| compound | symmetry | system | theory | remark | result |
|---|---|---|---|---|---|
| chromium adatom on a free-standing trigonal-prismatic (2H) MoS2 monolayer | - | - | r2SCAN+rVV10 | - | favored charge state with the Fermi energy at the gap centre 1 e |
| α-quartz silica | - | (P_Si–C_Si) defect complex, charge +1, C1 symmetry, local vibrational mode: the highest of 4 | PBEsol at r2SCAN's lattice | its lab check passed, but had no case like this | harmonic vibrational frequency 1514 1/cm |
| gas-phase reaction IrCp(CO)2 → Ir(CO)2 + Cp | - | - | PBE0-D3(BJ) | not checked against measurements; spin-orbit coupling is treated only roughly | reaction enthalpy at 298 K 394.8 kJ/mol; Δ_rS(298 K, 1 bar) 187 J/(mol K) |
| free-standing monolayer h-BN with a four-atom hole (one N and its three neighbours) whose 6 rim atoms are O-substituted, plus one adsorbed Mo atom | - | as adsorbed, periodic sheet model with 68 atoms | HSE06+rVV10 on r2SCAN+rVV10 geometries | - | highest occupied molecular orbital (HOMO) energy with respect to the vacuum on the atom's side of the sheet -3.64 eV; LUMO energy referenced to vacuum at the atom-bearing face -1.57 eV |
| gas-phase DEA channel TaF2(OH) + e⁻ → TaF2 + OH⁻ | - | - | CCSD(T)//ωB97X-D3(BJ) | not checked against measurements; a ground state's spin is unsure | thermochemical threshold at 0 K 3.82 eV |
| SiO2 on Si(001) (model 2) | - | Si atom (bonded to 1 H at 1.50 Å, 2 O at 1.64 Å and 1 Si at 2.28 Å; bonded to the added H; 0.4 Å into the amorphous SiO2 from the interface) at interstitial H (charge 0; spin moment 1 μB; 0.1 Å into the Si from the interface) in a stack | HSE06 ΔSCF | atoms' shifts narrowly missed their lab check; one small model of the interface; the mean of any spin-split line; the frozen core made Si's shifts 12% too large in test molecules; includes this model's interface dipole | ΔE_B(Si 2p) referenced to the mean E_B inside the Si without the defect 1.87 eV |
| α-aluminum oxide | - | N_i, charge 0, spin 1/2, about C1 symmetry, nucleus: N with 1 O at 1.31 Å and 3 Al at 1.87 to 2.04 Å, part of the defect and with the most spin | HSE | - | smallest-magnitude principal value of the ¹⁴N hyperfine tensor -12.7 MHz; nitrogen-14 hyperfine interaction tensor eigenvalue with the middle absolute value -13.7 MHz; ¹⁴N HFC tensor principal value of greatest magnitude 68.5 MHz; core-polarization contribution to the ¹⁴N isotropic hyperfine coupling constant -26.0 MHz |
| zinc-blende SiGe | F-43m | (V_Si–B_Si) defect complex, an ordered alloy, charge 0, spin 1/2, about Cs symmetry, nucleus: B with 4 Ge at 2.07 to 2.18 Å, part of the defect, 6.01 Å from the atom with the most spin | HSE | in a test radical the isotropic part was over 25% off the all-electron value | a_iso(¹¹B) 0.90 MHz; ¹¹B anisotropic hyperfine constant b (A∥ = a + 2b) 0.50 MHz |
| bare, step-free CsCl-type RuAl(111) surface with Ru as the terminating layer | - | primitive 2D unit cell of the surface | PBEsol + Boltzmann transport | the same calculation in r2SCAN missed its lab check on pure metals; a lower electronic state was found but not used | non-specularity 1 − p of electron scattering (0 if specular) 0.820; Δρ·d per surface, thick-film limit 9.42 μΩ cm nm; 1 - p, unrelaxed (0 for a specular surface) 0.812; dρ/d(1/t) per surface in the thick-film limit for specularity parameter p = 0 11.49 μΩ cm nm |
| atomic H adsorbed on Al/Sc-terminated Al3Sc(111) precovered with 6.9 H per nm² | - | slab cell with a surface area of 2.03 nm² | optB88-vdW//rev-vdW-DF2 | the same calculation in rev-vdW-DF2 missed its lab check on clean surfaces; the search may have missed a lower arrangement of the layer; the clean surface's cell may differ in width | adsorption energy relative to that on the clean surface (positive = destabilized) 0.26 eV |
| polar orthorhombic HfO2 (space group Pca2₁) | - | film orientation (111), biaxial strain 0%, domain state: single, tensor axes: 1 = long axis, 3 = P direction from the fluorite reference | r²SCAN | not checked against measurements | e33 -1.28 C m⁻²; e31 -1.81 C m⁻²; e32 -1.45 C m⁻²; e15 -0.29 C m⁻²; e24 0.63 C m⁻² |
| second transition state in the aqueous cleavage of the Sn-O bond of Sn(OH)3-OIn(OH)2(H2O) (a cluster model of an oxide of In, Ga, Zn or Sn, such as IGZO or ITO) by HCl | - | 3 further explicit waters, etchant at 1 mol/L, its parts already together, a path on which the metal first binds the new group; at this point: Sn-O breaks | B3LYP-D4/C-PCM | - | r(Sn–O_leaving) 3.382 Å; imaginary frequency (absolute value) 40 1/cm |